Calculated properties

1. wurtzite BP (space group P63mc): derived from the RPA on a second structure type (on r²SCAN's orbitals) absolute RPA energy difference from the rock-salt structure 1216 meV per atom